Simulation summary

compound & symmetry & functional & remark & result & experiment \\
\hline
MgYCu2 & No. 225 & r2SCAN & - & C44 21.05 GPa; ν_VRH 0.362; longitudinal sound velocity vl (polycrystalline) 4.374 km s⁻¹; transverse acoustic velocity vT in polycrystalline form 2.031 km s⁻¹; θD^el 259.3 K & - \\
cubic Sc3In & - & r2SCAN & - & C44 43.22 GPa; ν_VRH 0.279; longitudinal sound velocity vl (polycrystalline) 4.921 km s⁻¹; transverse acoustic velocity vT in polycrystalline form 2.725 km s⁻¹; θD^el 317.1 K & Sc3In (P63/mmc): Debye temperature 343 K (from elastic constants, sound velocity) \\
MnCoGa & I4mm & PET-OMat-S (machine-learned potential) & - & C44 83.03 GPa; ν_VRH 0.326 & - \\
MoCo4Ga3 & No. 123 & PET-OMat-S (machine-learned potential) & - & C44 125.0 GPa; ν_VRH 0.307; longitudinal sound velocity vl (polycrystalline) 5.733 km s⁻¹; transverse acoustic velocity vT in polycrystalline form 3.028 km s⁻¹; θD^el 437.8 K & - \\
ZnSiO3 & No. 161 & MACE-MPA-0 (machine-learned potential) & - & C44 110.1 GPa; ν_VRH 0.264; longitudinal sound velocity vl (polycrystalline) 8.535 km s⁻¹; transverse acoustic velocity vT in polycrystalline form 4.835 km s⁻¹; θD^el 777.4 K & - \\
Na2HfF6 & P-31m & PBEsol & - & C44 35.43 GPa; ν_VRH 0.276; longitudinal sound velocity vl (polycrystalline) 4.112 km s⁻¹; transverse acoustic velocity vT in polycrystalline form 2.286 km s⁻¹; θD^el 315.7 K & - \\
Ba2ZrTiN4 & No. 99 & PET-MAD-S 1.6 (machine-learned potential) & - & C44 48.80 GPa; ν_VRH 0.294; longitudinal sound velocity vl (polycrystalline) 5.477 km s⁻¹; transverse acoustic velocity vT in polycrystalline form 2.960 km s⁻¹; θD^el 381.6 K & - \\
WAg5Zn4 & P4/mmm & PET-OMat-S (machine-learned potential) & - & C44 40.78 GPa; ν_VRH 0.391; longitudinal sound velocity vl (polycrystalline) 3.586 km s⁻¹; transverse acoustic velocity vT in polycrystalline form 1.519 km s⁻¹; θD^el 202.0 K & - \\
LaAlH6 & R-3m & PBEsol & - & C44 9.06 GPa; ν_VRH 0.319 & - \\
RbAgC2 & No. 131 & SevenNet-0 (machine-learned potential) & - & C44 2.47 GPa; ν_VRH 0.292 & - \\
MoAu8 & I4/mmm & MACE-MPA-0 (machine-learned potential) & doubtful: it relaxed to a cell whose proportions differ from the given one's by over 8% & C44 38.52 GPa; ν_VRH 0.410; longitudinal sound velocity vl (polycrystalline) 3.152 km s⁻¹; transverse acoustic velocity vT in polycrystalline form 1.230 km s⁻¹; θD^el 158.9 K & - \\
BaPbPCl & No. 160 & PET-MAD-S 1.6 (machine-learned potential) & - & C44 8.08 GPa; ν_VRH 0.248; longitudinal sound velocity vl (polycrystalline) 2.526 km s⁻¹; transverse acoustic velocity vT in polycrystalline form 1.463 km s⁻¹; θD^el 150.8 K & - \\